Simulation summary

When the initial uptake of bis(cyclopentadienyl)dimethylhafnium after the inhibitor butanal (100 Pa; a layer with a one-molecule gap in each cell wherever it stays) on clean tungsten (110) versus OH-terminated amorphous SiO₂ (4.1 OH/nm²) (precursor at 10 Pa) is calculated with transition-state theory on r2SCAN+rVV10 (no better than guessing on published processes) (remark: this method missed its lab check on sticking probabilities; first steps on ideal surfaces, not a film's selectivity; one patch of a glass that a learned potential made; the slab has a lower form; this approach missed its lab check on selectivity; uptake on W(110) is rough), the lg of the substrate-to-substrate uptake rate ratio, W(110) divided by SiO₂, T = 150 °C is -2.8, the lg of the substrate-to-substrate uptake rate ratio, W(110) divided by SiO₂, T = 250 °C is -3.3 and the lg of the substrate-to-substrate uptake rate ratio, W(110) divided by SiO₂, T = 350 °C is -3.4.